formula & space group & system & theory & remark & result \\
\hline
clean TiN(100) & - & reaction RuO4 → RuO3* + O* at a full inhibitor layer of ethanethiol (bound by EtSH → C2H5S* + ½ H2; 5.0 per nm²), 1.78 nm² cell & rev-vdW-DF2//r²SCAN+rVV10 & not checked against measurements; from a constrained structure, not a true saddle; other bonds change too; the inhibitors move aside, over an unknown barrier & ETS relative to the separated reactants -3.98 eV; shift of the transition-state energy by the inhibitor, inhibited less uninhibited surface, each at its best site 1.64 eV \\
layered hexagonal AlN (layers constrained to be planar) co-doped with 8.33% Hf on the cation sublattice and 8.33% C on the anion sublattice & - & stress-free, one quasi-random Al44Hf4C4N44 cell & r2SCAN meta-GGA & not checked against measurements & a 3.337 angstrom; lattice constant c 4.245 angstrom \\
polar orthorhombic (Pca21) Hf0.75Zr0.25O2 with Ba on 3.12% of the cation sites and compensating vacancies on 1.56% of the O sites & - & stress-free, one quasi-random Hf23Zr8BaO63 cell, single domain, axis 1 the long one and 3 along the polarization as counted from fluorite & HSE06 hybrid DFT & not checked against measurements & C11 350 GPa; C22 380 GPa; C33 383 GPa; C23 121 GPa; C13 99 GPa; C12 129 GPa \\
B2 Mg1 Ni3 & P6₄22 & r2SCAN structure & HSE06 hybrid DFT & - & Sharvin conductance per unit area through the (0001) plane 0.212 ×10¹⁵ S/m²; Sharvin conductance per unit area through the (10-10) plane 0.124 ×10¹⁵ S/m²; Sharvin conductance per unit area through the (11-20) plane 0.127 ×10¹⁵ S/m²; Sharvin conductance per unit area through the (10-11) plane 0.148 ×10¹⁵ S/m² \\
the reaction Ru(C2H5)Cp(CO)2* + O* → Ru(cyclo[CCHCHCHCH])(C2H5)(CO)2* + OH* on Ru(0001) precovered with 7.5 O per nm² & - & 1.59 nm² cell & optB88-vdW//rev-vdW-DF2 & the same calculation in rev-vdW-DF2 missed its lab check on clean surfaces' barriers; the clean surface's cell may differ in width & transition-state energy relative to that on the clean surface, both referenced to the gas phase 1.02 eV \\
silicon-rich amorphous SiN:H containing 13 at.% hydrogen (modeled as Si₅₂N₅₆H₁₆) & - & reaction Si-H + H2O → Si-OH + H2 of one molecule with one Si-H bond, at the bond with the lowest transition state found & r²SCAN+rVV10 & barely checked against measurements; the glass is a bond-switching model; probably about 0.2 eV too low, to judge by coupled cluster on molecules & transition-state energy above the molecule's lowest state beside the bond 0.67 eV \\
W & Im-3m & in compression along [100], other stresses relaxed & r2SCAN meta-GGA & - & dilatation ΔV/V0 at an applied compressive strain of 10.9% -3.7 %; dilatation ΔV/V0 at an applied compressive strain of 12% -3.4 %; dilatation ΔV/V0 at an applied compressive strain of 14% -1.4 % \\
β-phase Ga₂O₃ (C2/m) at a doping level of 1.6×10²¹ cm⁻³ (F substituting for 2.78% of the O atoms) & - & periodic array of neutral dopants, site beside 3 Ga (1 of them tetrahedral), at the undoped r2SCAN lattice, site symmetry m, no spin-orbit coupling & LAK on r²SCAN geometries & the same calculation in HSE06 missed its lab check; another form is close in energy, and other methods may prefer it & optical band gap widening of the undoped host with the same number of electrons in the rigid-band model 1.350 eV; optical mass for the same number of electrons added to the frozen bands of the undoped host 0.483 m₀; rigid-band unscreened plasma energy of the pristine host at equal electron density 2.13 eV \\
gas-phase reaction AlH2I → AlH + HI & - & - & transition-state theory on ωB97M-V & not checked against measurements & log10 of the HPL rate constant k∞ in s⁻¹ at 200 °C -15.0; log10 of the HPL rate constant k∞ in s⁻¹ at 300 °C -10.0; log10 of the HPL rate constant k∞ in s⁻¹ at 400 °C -6.4 \\
F⁺ fragment ion production via e⁻ + NbF₄ → NbF₃ + F⁺ + 2e⁻ in the gas phase & - & - & PBE0-D3(BJ)//ωB97X-D3(BJ) & not checked against measurements; a ground state's spin is unsure & 0 K thermochemical threshold energy 23.03 eV \\
3C-silicon carbide & F-43m & Gd_{C}, charge +3, Gd relaxed off the site, no free-carrier scattering & HSE06 (partly with r²SCAN force constants) + T-matrix and Boltzmann transport & the same calculation in r2SCAN missed its lab check on dopants that give free carriers; the defect's scattering is probably a little low; may not be converged in the phonon mesh; rough, as it's largely extrapolated to long waves; from a small supercell, whose images affect the defect strongly & phononic thermal conductivity at room temperature with 1 × 10²¹ defects per cubic centimetre 25.7 W m⁻¹ K⁻¹ \\
Sc interstitial in a-SiO₂ & - & Fermi level at mid-gap & r2SCAN meta-GGA & not checked against measurements; a learned potential made the glass & stable charge state q 1 e \\
H in place of O at the 180° domain wall on (010) in polar orthorhombic (Pca21) Hf0.5Zr0.5O2 & - & with the tetragonal pattern kept and the polar layers in register, cations ordered in planes that alternate along c, charge +1, defect at (0.25, 0.75, 0.25) of the non-polar parent's cell, 3-fold O site, one defect per 53 Å² of wall, wall moving with oxygen staying in its cation tetrahedron & PBEsol on r²SCAN+rVV10 geometries & not checked against measurements; uncorrected for its images' field, which can attract the wall & energy barrier for the domain wall to step through the defect in the easier direction 0.054 eV; barrier to the wall stepping through the defect in the less favourable direction 0.076 eV; largest overall uphill energy for the domain wall to get past the defect, easier of the two directions 0.178 eV; overall energy barrier for the domain wall to pass the defect, harder direction 0.202 eV \\
cleavage of the VCl₃–NCO bond in gas-phase VCl₃(NCO) & - & - & r²SCAN-D4//ωB97X-D3(BJ) & not checked against measurements & bond dissociation energy D_0 3.54 eV \\
zinc-blende AlAs & F-43m & Si on Al's site, charge +1, no free-carrier scattering, 1e20 defects/cm³ & r²SCAN + T-matrix and Boltzmann transport & this method missed its lab check on dopants that give free carriers; the defect's scattering is probably a little low & lattice contribution to thermal conductivity at room temperature including boundary scattering with Lb = 20 nm 8.53 W m⁻¹ K⁻¹; lattice contribution to thermal conductivity at room temperature including boundary scattering with Lb = 100 nm 22.5 W m⁻¹ K⁻¹; lattice contribution to thermal conductivity at room temperature including boundary scattering with Lb = 1000 nm 51.0 W m⁻¹ K⁻¹ \\
AlN(10-10), with one NH2 on each top Al and one H on each top N & - & band of the wag of NH2 bonded to Al and Mo (mixed with the twist of NH2 bonded to Al and Mo; one mode per cell) at the reacting site after the step N-H* + MoO2Cl2 → N-MoO2Cl* + HCl, 0.9 nm² cell & DFT (PBEsol) & not checked against measurements; the product may have lower forms; rough, from few k-points & total in-plane IR intensity per cell (both components added) 100 km/mol \\